First-principles data

When Mo5 Ta3 (space group Cmmm) is calculated with GAM, the ΔEf is -0.15 eV per atom.
We ran SevenNet-0+D3(BJ) (machine-learned potential) on Ga3 In3 S1 Se5 (space group Cm) (under biaxial strain of +1.5% in the (001) plane, other dimensions fixed) (remark: without LO-TO splitting) and found that its ω_max(Γ) is 280 cm⁻¹.
When Ga2Al3As5 (space group Cm) is calculated with PBEsol, the electron effective mass m* is 0.08 m_e.
We ran LDA on Ni1 Pt1 Ti2 (space group P4mm) and found that its density of states within about 0.2 eV of the Fermi energy is 1.112 states/eV per atom and its ⟨vF⟩ is 2.538 10⁵ m/s.
When Cr3 Sb8 W1 (space group P422) is calculated with r2SCAN, the volume is 21.9 Å³ per atom.
When F2 H4 K2 Mg1 Zn1 (space group I4/mmm) is calculated with PET-MAD-S 1.6 (machine-learned potential), the Debye temperature from elastic wave velocities is 462.1 K.
We ran HSE06 on In3Al2GaP6 (space group C2/m) and found that its density of states within about 0.4 eV of the Fermi energy is 0.368 states/eV per atom.
When Ga1 Ge1 Sb1 Se1 (space group P3m1) is calculated with r2SCAN+rVV10, the volume is 27.3 Å³ per atom.